DFT results

compound & space group & case & method & result \\
\hline
WIr & P4/mmm & (110) surface, 5.8 Å film & r2SCAN+SOC & work function 4.81 eV \\
potassium iododichloride (KICl₂) & C2/c, #15 & - & r2SCAN meta-GGA & calculated largest gap near EF 2.619 eV; calculated E_LUMO − E_HOMO 2.619 eV \\
SrAg₂Al₂ & Cmme, #67 & substitutional tin on the aluminum site (Sn(Al)) (4-fold site), on 1 of 12 sublattice sites & r2SCAN meta-GGA & energy of substitution -0.22 eV \\
3R-CuCNS & - & - & r2SCAN meta-GGA & hole effective mass (harmonic mean over directions) 0.701 m0 \\